DFT results

epsilon1-copper germanide (space group Pmmn, #59), (001)-oriented surface, slab thickness = 13.5 Å; r2SCAN+SOC; calculated band gap 0.00 eV
K2MgZrSe2S2 (space group P2/m); GW (G₀W₀@r2SCAN); calculated band gap 2.38 eV
KScRu$_{2}$O$_{6}$ (space group Imm2, #44), (100)-oriented surface, slab thickness = 5.6 Å; HSEsol; calculated band gap 1.44 eV
Y3Ni2Zn (space group P4/mmm), (101) surface, 6.5 Å film; r2SCAN; calculated band gap 0.00 eV